DFT results

Q: What does r2SCAN meta-GGA give for Pb-doped 4H-SiC (P6₃mc, 1.56% of C sites substituted, 7.6×10²⁰ cm⁻³) (periodic array of neutral dopants, site beside 4 Si (hexagonal), at the undoped r2SCAN lattice, site symmetry 3m) (remark: not checked against measurements; another form is close in energy, and other methods may prefer it)?
A: The mean nearest-neighbor distance of Pb is 2.303 Å, the shortest nearest-neighbor distance of Pb is 2.300 Å, the longest nearest-neighbor distance of Pb is 2.311 Å, the displacement of Pb from the lattice site is 0.02 Å, the mean nearest-neighbor distance of the replaced atom in the undoped host is 1.886 Å and the mean linear lattice strain if the cell were freed is 0.641 %.

Q: What does r2SCAN meta-GGA give for InAs (F-43m) with Pb replacing 1.56% of the In atoms (2.8×10²⁰ cm⁻³) (periodic array of neutral dopants, at the undoped r2SCAN+rVV10 lattice, site symmetry -43m) (remark: not checked against measurements)?
A: The mean nearest-neighbor distance of Pb is 2.758 Å, the displacement of Pb from the lattice site is 0.00 Å and the mean nearest-neighbor distance of the replaced atom in the undoped host is 2.634 Å.